Task: estimate the HSE result for a neutral Sb vacancy (site 1 of 8) in InGa5Al2Sb8 (P1) (calculated in a cell of 32 atoms).
Answer: theoretical HOMO-LUMO gap 0.000 eV

Q: What does r²SCANh give for a neutral Br vacancy (5-fold site) in Na2SnBr4 (Cmmm) (calculated in a cell of 28 atoms)?
A: The theoretical HOMO-LUMO gap is 1.745 eV, the total magnetic moment per cell is 1 Bohr magnetons and the maximum local spin moment is 0.388 Bohr magnetons.